Ti-site-substituted SrTiO3 in the perovskite structure (5 Hf per 8 f.u.), stress-free P1 structure, one SQS configuration, axes of the pseudocubic cell with a ≤ b ≤ c / LDA (remark: not checked against measurements; the cell is polar, so this may be a frozen ferroelectric's response; omits the quantum motion that keeps real SrTiO3 non-polar; includes local shifts around the defects) / ionic polarization calculated from formal charges: 6.8 μC/cm²
Si3N4, recoiling Si atom, β-Si3N4 structure, bonded to 4 N, 182-atom cell at 0 K, kicked about 3° off the line of one of its bonds, towards that neighbour, 3° from pointing at a bonded neighbour, 90° from the c axis, on a line that passes 0.1 Å from the N atom 1.7 Å ahead / r2SCAN molecular dynamics (remark: not checked against measurements) / threshold displacement energy for any permanent damage: 21.6 eV / threshold displacement energy for Frenkel pair formation (not necessarily involving the struck atom): 21.6 eV
gaseous TeH(SMe), name: hydrido(methanethiolato)tellurium / binary-encounter-Bethe (BEB) theory on Hartree-Fock orbitals with an ωB97M-V threshold (remark: not checked against measurements) / peak electron-impact total ionization cross section (TICS): 12.3 Å² / peak position of the electron-impact ionization cross section: 59 eV
clean Pt(111), one impact of a neutral 6.8 eV Xe atom, target at 0 K, bombarded at 45° to the normal, line of incidence 1.71 and 0.47 Å from two Pt atoms in the top surface plane / r2SCAN molecular dynamics (remark: one trajectory, not a mean) / largest depth attained by Xe along the inward normal from the uppermost host atom (negative above it): -1.91 Å / projectile–Pt d_min over the whole run: 2.24 Å / peak recoil kinetic energy of any single Pt atom in the slab: 0.92 eV
amorphous-phase In2O3, O atom (bonded to 4 In; 3.42 Å from the defect) at interstitial H (charge -1; as a hydroxyl; nearest metals In at 2.6 Å, In at 2.7 Å, In at 3.0 Å, In at 3.2 Å and In at 3.2 Å) / r²SCAN (remark: not checked against measurements; a learned potential made the glass; it may ionize in a larger cell; metals trap two of the electrons, and in HSE06 such forms are almost never as stable as charge +1; includes a lasting rearrangement of the glass; without the cell's charged background, about 0.2 eV higher per unit of positive charge; with the core hole its sign may differ) / initial-state contribution to the O 1s binding energy shift from the average over O atoms in the defect-free film: 0.40 eV / initial-state contribution to the O 1s binding energy shift, referenced to the same atom with no defect present: 0.16 eV
gaseous InF3(py), name: trifluoro(pyridine)indium / ωB97M-V without VV10//ωB97X-D3(BJ) / molecular dipole moment: 8.85 D
H_i near the a-Al2O3/a-InGa3Zn2O8 interface, on the a-Al2O3 side, 4.1 Å from interface 2, bonds: 1 O at charge +1, 2 Al at charge -1 / TASK (remark: one site in one model; one charge is only metastable; its depth differs with its charge; the same calculation in HSE06 missed its lab check) / thermodynamic transition level ε(+1/-1) relative to the valence band maximum of amorphous InGa3Zn2O8: 2.78 eV
hydrogenated amorphous silicon carbonitride (SiCN:H) with 39% H (modelled as Si36N22C28H54), reaction Si-H + HF → Si-F + H2 of one molecule with one Si-H bond, at one 1.49 Å bond picked for a low transition state, with the attacked Si bonded to 1 H, 2 N and 1 C, and the leaving H to 1 Si / rev-vdW-DF2 on r2SCAN+rVV10 geometries (remark: not checked against measurements; the glass is a bond-switching model) / energy of the unreacted molecule adjacent to the bond vs. the isolated molecule and guest-free glass: -0.38 eV